First-principles data

| formula | space group | case | theory | result |
|---|---|---|---|---|
| MgBiSbF12 | P1, no. 1 | under biaxial strain of +3% in the (001) plane | HSE12 | computed smallest valence-to-conduction band gap at the same k-point 5.614 eV |
| BiSb3O8 | C2, no. 5 | under biaxial strain of +3% in the (001) plane | LDA | computed smallest valence-to-conduction band gap at the same k-point 2.133 eV |
| BaHfSb2O8 | C2/m, no. 12 | keeping the BaHfAs2O8 lattice | HSE06 | computed smallest valence-to-conduction band gap at the same k-point 4.233 eV |
| CsScS2 | R-3m, no. 166 | - | evGW0@r2SCAN | computed smallest valence-to-conduction band gap at the same k-point 4.331 eV |
| Mg2STe | I-42d, no. 122 | under an applied pressure of 1 GPa | evGW0@r2SCAN | computed smallest valence-to-conduction band gap at the same k-point 4.247 eV |
| CsK2ScP2O8 | P-3m1, no. 164 | +2.4% axial strain in the [11-20] direction | r2SCAN+rVV10 | computed smallest valence-to-conduction band gap at the same k-point 4.713 eV |
| Ba2ZrTiN4 | P4mm, no. 99 | under biaxial strain of +2.4% in the (001) plane | HSE06 | computed smallest valence-to-conduction band gap at the same k-point 1.953 eV; total energy per atom referenced to zero strain 13.04 meV atom⁻¹; mean in-plane stress σ_∥ (positive = tensile) 5.090 GPa |
| Mg2CdZnS4 | P-42m, no. 111 | - | PBEsol+U | computed smallest valence-to-conduction band gap at the same k-point 2.301 eV |